Compound  Space group  System  Method  Intragranular κ_lat along the a axis (grain size 100 nm) [W/m-K]  Phonon thermal conductivity in the b direction inside one 100 nm grain [W/m-K]  κ_L along c in a single 100 nm grain [W/m-K]
Sr2BiMnS5  Cmc21  evaluated at temperature T = 300 K  r²SCAN  1.3  0.45  0.53
MgSc2SnO6  R3  evaluated at temperature T = 300 K  r²SCAN  6.0  6.0  5.6
Sr2PtSbO6  C2/m  at 600 K  r²SCAN  1.5  2.4  2.5
BaIn2O4  P21/m  evaluated at temperature T = 300 K  r²SCAN  5.4  4.4  2.4